DFT results

Task: estimate the r²SCAN+SOC result for LaAu [Pnma] (r2SCAN structure, axes b < c < a).
Answer: areal ballistic conductance for transport normal to the (111) plane 0.227 ×10¹⁵ S/m²

Task: estimate the LAK result for ScAg2 [I4/mmm, #139] (r2SCAN-relaxed structure).
Answer: areal ballistic conductance for transport normal to the (001) plane 0.414 ×10¹⁵ S/m², areal ballistic conductance for transport normal to the (100) plane 0.434 ×10¹⁵ S/m², areal ballistic conductance for transport normal to the (110) plane 0.480 ×10¹⁵ S/m², areal ballistic conductance for transport normal to the (101) plane 0.449 ×10¹⁵ S/m² and areal ballistic conductance for transport normal to the (111) plane 0.471 ×10¹⁵ S/m²

Q: What does PBEsol give for L21 ScNi2In (remark: not checked against measurements)?
A: The areal ballistic conductance for transport normal to the (001) plane is 0.745 ×10¹⁵ S/m², the areal ballistic conductance for transport normal to the (110) plane is 0.830 ×10¹⁵ S/m², the areal ballistic conductance for transport normal to the (111) plane is 0.890 ×10¹⁵ S/m² and the average Sharvin conductance per unit area over all plane orientations is 0.827 ×10¹⁵ S/m².

Q: What does r²SCAN give for fluorite-type PtSn2 (r2SCAN-relaxed structure)?
A: The areal ballistic conductance for transport normal to the (001) plane is 0.476 ×10¹⁵ S/m², the areal ballistic conductance for transport normal to the (110) plane is 0.507 ×10¹⁵ S/m² and the areal ballistic conductance for transport normal to the (111) plane is 0.538 ×10¹⁵ S/m².

Task: estimate the LAK result for Ti2Pd3 [Cmcm] (r2SCAN structure, axes c < b < a).
Answer: areal ballistic conductance for transport normal to the (111) plane 0.465 ×10¹⁵ S/m²

Q: What does r²SCAN give for CsAuCl3 [Pm-3m, #221] (r2SCAN-relaxed structure) (remark: without dispersion, so weakly bound layers or chains may lie too far apart)?
A: The areal ballistic conductance for transport normal to the (001) plane is 0.210 ×10¹⁵ S/m², the areal ballistic conductance for transport normal to the (110) plane is 0.248 ×10¹⁵ S/m² and the areal ballistic conductance for transport normal to the (111) plane is 0.260 ×10¹⁵ S/m².

Q: What does r²SCAN give for YRuGa3 [Pm-3m, #221] (r2SCAN-relaxed structure)?
A: The areal ballistic conductance for transport normal to the (001) plane is 0.363 ×10¹⁵ S/m², the areal ballistic conductance for transport normal to the (110) plane is 0.340 ×10¹⁵ S/m² and the areal ballistic conductance for transport normal to the (111) plane is 0.339 ×10¹⁵ S/m².

Task: estimate the PBEsol result for ScCuSi [Pnma, #62] (DFT-r2SCAN optimised structure, b_0 < a_0 < c_0).
Answer: areal ballistic conductance for transport normal to the (001) plane 0.280 ×10¹⁵ S/m², areal ballistic conductance for transport normal to the (100) plane 0.181 ×10¹⁵ S/m², areal ballistic conductance for transport normal to the (010) plane 0.277 ×10¹⁵ S/m², areal ballistic conductance for transport normal to the (110) plane 0.259 ×10¹⁵ S/m², areal ballistic conductance for transport normal to the (101) plane 0.240 ×10¹⁵ S/m² and areal ballistic conductance for transport normal to the (011) plane 0.273 ×10¹⁵ S/m²

Q: What does HSE06 give for Ca5Cu2Cd [I4/mcm, #140] (r2SCAN-relaxed structure)?
A: The areal ballistic conductance for transport normal to the (001) plane is 0.327 ×10¹⁵ S/m², the areal ballistic conductance for transport normal to the (100) plane is 0.389 ×10¹⁵ S/m², the areal ballistic conductance for transport normal to the (110) plane is 0.386 ×10¹⁵ S/m², the areal ballistic conductance for transport normal to the (101) plane is 0.375 ×10¹⁵ S/m² and the areal ballistic conductance for transport normal to the (111) plane is 0.384 ×10¹⁵ S/m².

Q: What does HSE06 give for ScAlGe [Cmcm, #63] (crystal structure from r2SCAN, cell edges a, c, b in order of increasing length)?
A: The areal ballistic conductance for transport normal to the (001) plane is 0.330 ×10¹⁵ S/m², the areal ballistic conductance for transport normal to the (100) plane is 0.477 ×10¹⁵ S/m², the areal ballistic conductance for transport normal to the (010) plane is 0.317 ×10¹⁵ S/m², the areal ballistic conductance for transport normal to the (110) plane is 0.461 ×10¹⁵ S/m², the areal ballistic conductance for transport normal to the (101) plane is 0.432 ×10¹⁵ S/m² and the areal ballistic conductance for transport normal to the (011) plane is 0.336 ×10¹⁵ S/m².

Q: What does r²SCAN+SOC give for ZrNbP [Pnma, #62] (DFT-r2SCAN optimised structure, b_0 < a_0 < c_0)?
A: The areal ballistic conductance for transport normal to the (111) plane is 0.356 ×10¹⁵ S/m².

Q: What does PBEsol give for MoPt2 [Immm, #71] (r2SCAN-relaxed structure, a < b < c) (remark: the lattice has imaginary phonons at 295 K in one or more functionals)?
A: The areal ballistic conductance for transport normal to the (001) plane is 0.618 ×10¹⁵ S/m², the areal ballistic conductance for transport normal to the (100) plane is 1.24 ×10¹⁵ S/m², the areal ballistic conductance for transport normal to the (010) plane is 0.762 ×10¹⁵ S/m², the areal ballistic conductance for transport normal to the (110) plane is 1.10 ×10¹⁵ S/m², the areal ballistic conductance for transport normal to the (101) plane is 1.19 ×10¹⁵ S/m² and the areal ballistic conductance for transport normal to the (011) plane is 0.734 ×10¹⁵ S/m².

Task: estimate the r²SCAN+SOC result for body-centered cubic tantalum metal (r2SCAN-relaxed structure).
Answer: areal ballistic conductance for transport normal to the (001) plane 1.76 ×10¹⁵ S/m², areal ballistic conductance for transport normal to the (110) plane 1.70 ×10¹⁵ S/m² and areal ballistic conductance for transport normal to the (111) plane 1.70 ×10¹⁵ S/m²

Q: What does PBEsol give for Zr2Al [I4/mcm] (r2SCAN structure)?
A: The areal ballistic conductance for transport normal to the (001) plane is 0.680 ×10¹⁵ S/m², the areal ballistic conductance for transport normal to the (100) plane is 0.528 ×10¹⁵ S/m², the areal ballistic conductance for transport normal to the (110) plane is 0.530 ×10¹⁵ S/m², the areal ballistic conductance for transport normal to the (101) plane is 0.679 ×10¹⁵ S/m² and the areal ballistic conductance for transport normal to the (111) plane is 0.651 ×10¹⁵ S/m².

Q: What does TASK give for MnP-type palladium monosilicide [Pnma, #62] (remark: not checked against measurements)?
A: The areal ballistic conductance for transport normal to the (111) plane is 0.555 ×10¹⁵ S/m² and the average Sharvin conductance per unit area over all plane orientations is 0.553 ×10¹⁵ S/m².

Q: What does r²SCAN give for B19 WIr (DFT-r2SCAN optimised structure, b_0 < a_0 < c_0)?
A: The areal ballistic conductance for transport normal to the (111) plane is 1.03 ×10¹⁵ S/m².